With r2SCAN+rVV10, we obtain for a-Se94In6 (remark: a learned potential made the glass) a specific heat capacity in the harmonic approximation at 100 K of 0.226 J g⁻¹ K⁻¹, a specific heat capacity in the harmonic approximation at 150 K of 0.262 J g⁻¹ K⁻¹, a specific heat capacity in the harmonic approximation at 200 K of 0.280 J g⁻¹ K⁻¹, a specific heat capacity in the harmonic approximation at 250 K of 0.289 J g⁻¹ K⁻¹, a specific heat capacity in the harmonic approximation at room temperature of 0.294 J g⁻¹ K⁻¹ and a specific heat capacity in the harmonic approximation at 400 K of 0.300 J g⁻¹ K⁻¹.
With r2SCAN with HSE06's shift, we obtain for a-Ta2O5-HfO2-ZrO2-Nb2O5 (39.4 mol% HfO2, 14.6 mol% ZrO2 and 5.8 mol% Nb2O5, balance Ta2O5) (remark: a learned potential made the glass) a calculated Tauc band gap of 4.680 eV and a refractive index at 633 nm of 2.099.